We ran rev-vdW-DF2//r2SCAN+rVV10 on SiMe4 adsorbed on amorphous SiO2 with 4.1 OH per nm² (non-dissociative adsorption, θ = 0.69 nm⁻²) (remark: the same calculation in r2SCAN+rVV10 missed its lab check; one small patch, and a learned potential made the glass; the surface is metastable, as it has a lower form) and found that its adsorption energy (negative if bound) is -0.57 eV.